Computed values

| Crystal | Space group | Theory | Remark | Mixing enthalpy with respect to C2/m Lu2Ge2O7 and C2/m Y2Ge2O7 [meV per atom] |
|---|---|---|---|---|
| YLuGe2O7 | C2, no. 5 | HSE06 | doubtful: it includes the strain energy of another functional's geometry | -0.535 |